Calculated properties

Th<sub>2</sub>CN<sub>4</sub> [Cmce] by DD-r2SCANH with spin-orbit coupling => computed bandgap 3.95 eV
Pb<sub>2</sub>LiSbTe<sub>4</sub> [R-3m] by r2SCAN+rVV10 => density 6.95 g/cm^3, cohesive energy (E<sub>coh</sub>) 3.06 eV per atom
Ra3Ga3NbSi2O14 [P1] by r2SCAN => density 6.12 g/cm^3, energy relative to the most stable decomposition products 37 meV per atom, cohesive energy (E<sub>coh</sub>) 5.77 eV per atom
PtLaSb [P6<sub>3</sub>mc] by anisotropic Eliashberg theory in r2SCAN => anisotropic Migdal–Eliashberg critical temperature T<sub>c</sub> calculated with r²SCAN 0.0 K
La3AlS6 [Pnn2] by r2SCAN => average volume per atom 23.5 Å³/atom
FeCuTmBaO<sub>5</sub> [P4mm] by derived from VASP (r2SCAN) and from harmonic phonons (PBEsol) => harmonic volumetric specific heat at 298 K calculated with PBEsol 2.75 MJ/(m³·K)
SrNiZnSi [Cmcm] by a learned potential, on a structure that the potential relaxed and DFT didn't => V<sub>MLIP</sub> (MLIP-relaxed geometry, not DFT-relaxed) 19.36 Å³/atom, energy of formation ΔE<sub>f</sub> from a machine-learned interatomic potential at the geometry optimized with that potential rather than DFT -0.407 eV per atom, energy relative to competing phases from a machine-learning potential, on a geometry optimized with the potential but not with DFT 39 meV per atom
LiBr<sub>2</sub> [I4/mmm] by r2SCAN+rVV10 => total magnetic moment per atom 0.00 μB/atom
lithium tetrahydridoberyllate [I-4] by r2SCAN, of the electrons alone, at long wavelengths => refractive index n 1.686, birefringence 0.012
CsRb2Ag3Sb2 [R-3m] by r2SCAN+rVV10 => E<sub>form</sub> -0.42 eV per atom
MoAlScO<sub>6</sub> [Pbcn] by r2SCAN+U => average volume per atom 10.4 Å³/atom
Ba3Br5F [Amm2] by r2SCAN, of the electrons alone, at long wavelengths => birefringence 0.036, refractive index n 1.854